DFT results

| Compound | Symmetry | Theory | Magnetic moment per atom [μ_B/atom] |
|---|---|---|---|
| Cs2SnF6 | P-3m1 | DFT (r2SCAN) | 0.00 |
| tetragonal BiCa2H2 | I4/mmm, #139 | DFT (r2SCAN) | 0.00 |
| Tl2HgSnTe4 | I-42m | r2SCAN+rVV10 | 0.00 |
| tetragonal Pt2Si | I4/mmm, #139 | DFT (r2SCAN) | 0.00 |
| ZnTe | F-43m | r2SCAN+rVV10 | 0.00 |
| cubic Cs2GeF6 | Fm-3m, #225 | DFT (r2SCAN) | 0.00 |
| hexagonal BeZrB | P-6m2, #187 | DFT (r2SCAN) | 0.00 |
| cubic RbPbI3 | Pm-3m | r2SCAN+rVV10 | 0.00 |
| Cs3CoF6 | Fm-3m | DFT (r2SCAN) | 0.00 |
| Cs3AlF6 | Fm-3m | PBE0 | 0.00 |
| trigonal AgYS2 | P3m1, #156 | DFT (r2SCAN) | 0.00 |
| trigonal HfRb2F6 | P-3m1, #164 | r2SCAN+rVV10 | 0.00 |
| tetragonal In3ZnBa | I4mm, #107 | DFT (r2SCAN) | 0.00 |
| SrZnAl3 | I4mm | DFT (r2SCAN) | 0.00 |
| scheelite-type MoCaO4 | - | DFT (r2SCAN) | 0.00 |
| cubic perovskite PbRbBr3 | - | r2SCAN+rVV10 | 0.00 |